Calculated properties

crystal & symmetry & functional & result \\
\hline
CsV2O4(IO3)3 & Ima2 & r²SCAN & hole mass parallel to the c-axis 0.54 m_e; hole effective mass along a 7.0 m_e; mh* along b 14 m_e \\
monoclinic PaScBr6 & C2/m, monoclinic & r2SCAN+rVV10 & mh* along [101] 0.71 m_e; mh* along b 16 m_e; mh* along [10−1] 45 m_e \\